crystal	space group	case	theory	remark	total spin moment m_s of the cell [μB]	largest local spin magnetic moment μ_spin [μB]
CdZn3Se4	P-4m2	substitutional Sb on the Se site (next to 4 Zn), 1 in 16	HSE	doubtful: the k-mesh, or the interpolation on it, may be too coarse	1	0.410